Simulation summary

Compound; Space group; Case; Method; Remark; Result; experiment
cubic Sr2CdSeO6; Fm-3m; same cell size and shape as Ba2CdSeO6; HSE06; -; "VRH Poisson's ratio 0.323; aggregate compressional wave velocity VP 5.177 km s⁻¹; polycrystalline shear wave velocity 2.647 km s⁻¹; Debye temperature from elastic constants 369.9 K"; -
cubic barium metatitanate; Pm-3m; -; r2SCAN; -; "VRH Poisson's ratio 0.230; aggregate compressional wave velocity VP 7.474 km s⁻¹; polycrystalline shear wave velocity 4.424 km s⁻¹; Debye temperature from elastic constants 624.6 K"; "BaTiO3 (P4mm): longitudinal speed of sound 5.5 km/s (sample density 5.6 g/cm3), transverse speed of sound 3160 m/s (298 K, poled ceramic, constant D); BaTiO3 (tetragonal, P4mm): Poisson's ratio 0.332 (293 K, polycrystal average from single-crystal data)"
cubic Zn7Al; Fm-3m; -; PBEsol; -; "VRH Poisson's ratio 0.344; aggregate compressional wave velocity VP 4.285 km s⁻¹; polycrystalline shear wave velocity 2.092 km s⁻¹; Debye temperature from elastic constants 287.2 K"; -
cubic LaAu5; F-43m; -; HSE06; -; "VRH Poisson's ratio 0.429; aggregate compressional wave velocity VP 3.029 km s⁻¹; polycrystalline shear wave velocity 1.067 km s⁻¹; Debye temperature from elastic constants 132.1 K"; -
ScHfGa4; F-43m; -; PBEsol; -; "VRH Poisson's ratio 0.225; aggregate compressional wave velocity VP 5.013 km s⁻¹; polycrystalline shear wave velocity 2.986 km s⁻¹; Debye temperature from elastic constants 386.0 K"; -
hexagonal InHF2; P63/mmc; -; HSE06; doubtful: two programs disagree under PBEsol; "VRH Poisson's ratio 0.424; polycrystalline shear wave velocity 0.999 km s⁻¹; Debye temperature from elastic constants 124.9 K"; -
cubic V2WFe; Fm-3m; -; r2SCAN; -; "VRH Poisson's ratio 0.291; aggregate compressional wave velocity VP 6.149 km s⁻¹; polycrystalline shear wave velocity 3.338 km s⁻¹; Debye temperature from elastic constants 471.6 K"; -
cubic LaAlSe3; Pm-3m; -; PBEsol; -; "VRH Poisson's ratio 0.286; aggregate compressional wave velocity VP 4.635 km s⁻¹; polycrystalline shear wave velocity 2.538 km s⁻¹; Debye temperature from elastic constants 295.2 K"; -
A15 V3Pd; -; -; PBEsol; -; "VRH Poisson's ratio 0.327; aggregate compressional wave velocity VP 6.398 km s⁻¹; polycrystalline shear wave velocity 3.246 km s⁻¹; Debye temperature from elastic constants 456.0 K"; -
cubic Lu6Ga2N; Fm-3m; -; HSE06; -; "VRH Poisson's ratio 0.239; aggregate compressional wave velocity VP 3.594 km s⁻¹; polycrystalline shear wave velocity 2.103 km s⁻¹; Debye temperature from elastic constants 246.5 K"; -
cubic SrWF6; Fm-3m; -; PBEsol; -; VRH Poisson's ratio 0.344; -
half-Heusler LiInSn; F-43m; -; PBEsol; -; "VRH Poisson's ratio 0.248; aggregate compressional wave velocity VP 3.679 km s⁻¹; polycrystalline shear wave velocity 2.128 km s⁻¹; Debye temperature from elastic constants 241.5 K"; -
rock-salt BaS; Fm-3m; -; r2SCAN; -; "VRH Poisson's ratio 0.256; aggregate compressional wave velocity VP 4.319 km s⁻¹; polycrystalline shear wave velocity 2.472 km s⁻¹; Debye temperature from elastic constants 254.5 K"; -
cubic TaIr2; Fd-3m; -; PBEsol; -; "VRH Poisson's ratio 0.308; aggregate compressional wave velocity VP 5.063 km s⁻¹; polycrystalline shear wave velocity 2.669 km s⁻¹; Debye temperature from elastic constants 354.9 K"; -
cubic TiTaCo6; Fm-3m; -; vdW-DF2; -; "VRH Poisson's ratio 0.271; aggregate compressional wave velocity VP 5.921 km s⁻¹; polycrystalline shear wave velocity 3.318 km s⁻¹; Debye temperature from elastic constants 474.2 K"; -
cubic ordered GaAs0.75P0.25; P-43m; -; LDA; -; "VRH Poisson's ratio 0.257; Vickers hardness predicted by an empirical model 7.043 GPa; aggregate compressional wave velocity VP 5.281 km s⁻¹; polycrystalline shear wave velocity 3.022 km s⁻¹; Debye temperature from elastic constants 358.2 K"; -
KTaO3; Pm-3m; -; r2SCAN; -; "VRH Poisson's ratio 0.236; aggregate compressional wave velocity VP 7.480 km s⁻¹; polycrystalline shear wave velocity 4.399 km s⁻¹; Debye temperature from elastic constants 621.1 K"; Poisson's ratio 0.27, Debye temperature 594 K (cubic perovskite, from elastic constants)
double perovskite LiBa2O6I; -; -; LDA; -; "VRH Poisson's ratio 0.256; aggregate compressional wave velocity VP 5.398 km s⁻¹; polycrystalline shear wave velocity 3.090 km s⁻¹; Debye temperature from elastic constants 432.4 K"; -
Fe3As; P63/mmc; -; PBEsol; -; "VRH Poisson's ratio 0.366; aggregate compressional wave velocity VP 4.707 km s⁻¹; polycrystalline shear wave velocity 2.162 km s⁻¹; Debye temperature from elastic constants 321.7 K"; -
RaO; Fm-3m; -; HSE06; -; "VRH Poisson's ratio 0.291; aggregate compressional wave velocity VP 3.597 km s⁻¹; polycrystalline shear wave velocity 1.953 km s⁻¹; Debye temperature from elastic constants 227.2 K"; -
rhombohedral YCuF6; R-3; -; PBEsol; doubtful: two programs disagree under PBEsol; VRH Poisson's ratio 0.062; -
cubic columbium; Fd-3m; -; BLYP; -; "VRH Poisson's ratio 0.394; aggregate compressional wave velocity VP 5.099 km s⁻¹; polycrystalline shear wave velocity 2.137 km s⁻¹; Debye temperature from elastic constants 266.6 K"; "Nb (Im-3m): transverse speed of sound 2.1 km/s (polycrystal, 293 K), Debye temperature 277 K (from elastic constants, T to 0 K); Nb (bcc, Im-3m): Poisson's ratio 0.39, longitudinal speed of sound 5.033 km/s (polycrystal, textured, <110> along BD)"
NbAg7; Fm-3m; -; r2SCAN; -; "VRH Poisson's ratio 0.372; aggregate compressional wave velocity VP 3.898 km s⁻¹; polycrystalline shear wave velocity 1.759 km s⁻¹; Debye temperature from elastic constants 227.4 K"; -
cubic B4As3N; P-43m; -; r2SCAN; -; "VRH Poisson's ratio 0.146; Vickers hardness predicted by an empirical model 23.66 GPa; aggregate compressional wave velocity VP 8.634 km s⁻¹; polycrystalline shear wave velocity 5.558 km s⁻¹; Debye temperature from elastic constants 804.0 K"; -